Simulation summary

We ran r2SCAN meta-GGA on Ba1 Mg1 Si1 (Pnma, No. 62) and found that its K_0 is 35 GPa.
When Ag3 F7 Si1 (Cm, No. 8) (under biaxial strain of +4.5% in the (100) plane, other dimensions fixed) is calculated with DFT (PBEsol), the nearest-neighbor distance averaged over all atoms is 1.883 Å, the minimum distance from F to its nearest neighbors is 1.691 Å and the maximum first-shell bond length around fluorine is 2.242 Å.